* (101)-oriented alpha-cristobalite SiO2 with a silanol number of 4.9 OH/nm2 (all single silanols), reaction O-H* + SiHMe(OEt)2 → O-SiHMe(OEt)* + EtOH (first ligand exchange), 1.63 nm² supercell: HSE06-D3(BJ)//r2SCAN+rVV10 with a ωB97M-V cluster correction (remark: not checked against measurements) pre-reaction adsorption energy (negative = energetically favorable) -1.08 eV, energy of reaction ΔE_r (reactants and products both separated) -0.67 eV, relative energy of the adsorbed product state before desorption (separated reactants = 0) -1.11 eV, E_des of the gas-phase product 0.45 eV